Computed values

Compound; Symmetry; Case; Method; Remark; Result
gas-phase ion-pair formation e⁻ + BEt3 → BEt2⁺ + C2H5⁻ + e⁻; -; -; B2GP-PLYP-D3(BJ)//ωB97X-D3(BJ); not checked against measurements; Eth (thermochemical, 0 K) 10.33 eV
Th2S3-type Ti2O3; Pnma; -; RPBE//rev-vdW-DF2; not checked against measurements; harmonic-phonon reaction enthalpy for formation from solid Ti and O2 gas (298 K, 1 bar) -2.618 eV per atom
tetragonal Al4Ca; I4/mmm; C_i; PBEsol + defect scattering theory; "not checked against measurements; may depend on the cell's size"; orientationally averaged specific residual resistivity (dilute limit) 48.6 μΩ cm per at.%
InGaZnO4 quenched into the amorphous state at 3 K ps⁻¹; -; "O atom (bonded to 2 In and 2 Zn; 3.72 Å from the defect) at interstitial H (charge -1; as H on metal; nearest metals Ga at 1.7 Å, Zn at 1.8 Å, Ga at 2.5 Å, In at 2.9 Å and In at 3.2 Å)"; HSE06 on r2SCAN geometries; "such values missed their lab check; a learned potential made the glass; usually not the lowest form at this charge"; nuclear quadrupole coupling constant C_Q of ¹⁷O -3.12 MHz
charge-compensated La-doped tetragonal ZrO2 (P42/nmc) with La on 12.5% of cation sites and vacancies on 3.12% of O sites; -; Zr28La4O62 SQS supercell, one configuration, matched to the polar phase's (001) plane at -2% biaxial strain, own lowest-energy orientation; HSE06 on r2SCAN+rVV10 geometries; "not checked against measurements; the tetragonal cell is distorted, and is tetragonal only on average"; calculated Eg (counting any defect levels) 5.5 eV
clean C54-TiSi2(001); -; reaction Ru(tmm)(CO)3 → Ru(CO)3* + tmm* (Ru(tmm)(CO)3 = tricarbonyl(trimethylenemethane)ruthenium), supercell area 1.57 nm², p_gas = 10 Pa; transition-state theory on rev-vdW-DF2//r2SCAN+rVV10; "this method missed its lab check on sticking probabilities; from a constrained structure, not a true saddle; the slab has a lower form; with estimated vibrations"; "Arrhenius activation energy at 250 °C, relative to the adsorbed state 0.36 eV; log k (base 10, k in s⁻¹) for the surface reaction from the adsorbed state at 250 °C 11.2; log10 of the rate constant of the reverse reaction in s⁻¹ at 250 °C -0.9; log10 of the reaction probability at 250 °C 0.0"
SiO2/Si(001); -; "O atom (bonded to 2 Si at 1.63 to 1.65 Å with an angle of 136°; 2.8 Å from the defect's centre; 1.9 Å into the amorphous SiO2 from the interface) at a Si dangling bond (backed by three O) with added SH (charge 0; 3.3 Å into the amorphous SiO2 from the interface) in a stack"; HSE06 ΔSCF; "atoms' shifts narrowly missed their lab check; one small model of the interface"; O 1s XPS peak shift toward higher binding energy from the average position inside the amorphous SiO2 before the defect is introduced -0.46 eV
the reaction SiClI3* → SiClI2* + I* on Ni-terminated δ-Ni2Si(100) (axes b < a < c); -; -; harmonic transition-state theory on RPBE//rev-vdW-DF2; "a bond is so stretched that an adsorbate may be little more than its pieces; the saddle has no imaginary mode on a rigid slab; the barrier may be too low, as DFT didn't follow the whole path; the saddle is mainly another motion than the bond's breaking"; log10 kb (s⁻¹ per site, unit coverages) at 300 °C -4.4
h-boron nitride; P63/mmc; Ti_i, dopant-favourable growth limit, μ_Ti − μ_Ti(elemental) = -1.98 eV; r2SCAN+rVV10 with HSE06 band edges; "a lower state may be missing; an unsure finite-size correction; not checked against measurements"; "formation energy at the VBM for charge state +3 0.59 eV; formation energy at the VBM for charge state +2 0.18 eV"
non-crystalline SiO2 with 4.1 surface OH groups per square nanometer; -; "reaction O-H* + Zr(NMe2)4 → O-Zr(NMe2)3* + HNMe2 (Zr(NMe2)4 = tetrakis(dimethylamido)zirconium) at a full inhibitor layer of (dimethylamino)trimethylsilane (bound by SiMe3(NMe2) + H* → SiC3H9* + C2H7N; 2.8 per nm²), less one molecule per cell,, 1.45 nm² of surface per supercell"; rev-vdW-DF2//r2SCAN+rVV10; "not checked against measurements; one patch of a glass that a learned potential made; the slab has a lower form"; "ΔE_rxn (separated reactants → adsorbed products) -1.56 eV; reaction energy from the separated reactants to the separated products -0.77 eV"
Mo in fcc Ir at the Σ = 11 symmetric tilt boundary, GB plane (113), rotation axis [1-10]; -; most favorable segregation site, 1 solute per 0.86 nm²; DFT (r2SCAN); -; "smallest Mo-Ir spacing around the Mo solute 2.64 Å; Q_Bader(Mo solute) 1.23 e; Voronoi volume of the Mo solute 14.0 Å^3"
Nb adatom on Mo(110); -; -; r2SCAN+rVV10; -; "d_min(adatom–Mo) at the lowest-energy adsorption site 2.48 Å; vertical adatom height in the most favourable adsorption site, referenced to the clean surface's outermost atom 1.90 Å; Bader charge in the most favourable adsorption site 0.33 e; adatom local spin magnetic moment, magnitude, by Hirshfeld analysis at the energetically most favorable site 0.00 μB"
the gas-phase dissociation MoF5(NCO)⁻ → MoF4(NCO) + F⁻; -; -; ωB97M-V//ωB97X-D3(BJ); "not checked against measurements; a structure keeps a stray imaginary mode"; E_diss at 0 K 4.48 eV
clean Cu(100); -; etch step XeF2(g) → F (on 2 Cu) + XeF (on 2 Cu) (XeF2 breaking its Xe-F bond), periodic surface cell, 1.01 nm² in area; r2SCAN+rVV10; not checked against measurements; ΔE_rxn (separated reactants → product) -2.58 eV
a-InGaZnO (In:Ga:Zn = 2:1:1); -; "Ga atom (bonded to 4 O; 3.93 Å from the defect) at an O vacancy (charge +2; the missing O was bonded to 4 In; nearest metals In at 2.1 Å, In at 2.2 Å, In at 2.6 Å, In at 2.9 Å and In at 3.5 Å)"; DFT (r2SCAN); "not checked against measurements; a learned potential made the glass; without the cell's charged background, about 0.2 eV higher per unit of positive charge; with the core hole its sign may differ"; "initial-state Ga 1s core-level shift (CLS) from the mean Ga binding energy in the defect-free film 0.44 eV; Ga 1s binding energy shift in the initial-state approximation, relative to the same atom without the defect 0.10 eV"
gas-phase proton-transfer reaction IrH(CO)4 + HCOOH → Ir(HCOO)(CO)4 + H2; -; -; r2SCAN-D4//ωB97X-D3(BJ); the same calculation in ωB97M-V missed its lab check on transition metals' reaction enthalpies; 298 K reaction enthalpy 44.6 kJ mol⁻¹